With HSE06-D3(BJ)//r2SCAN+rVV10, we obtain for the reaction O-H* + Si2Cl6 → O-Si(SiCl3)Cl2* + HCl (first ligand exchange; SiCl3 = trichlorosilyl) on α-quartz SiO2(10-10) with 7.6 vicinal silanols per nm² (1.31 nm² cell) (remark: not checked against measurements) an adsorption energy before reaction (negative if bound) of -0.64 eV, a reaction energy (from the separated reactants to the separated products) of -0.36 eV, a reaction energy (from the separated reactants to the separated products, at the best site found) of -0.44 eV, a reaction energy (from the separated reactants to the adsorbed products, before desorption) of -0.41 eV and a desorption energy of the gaseous product of 0.05 eV.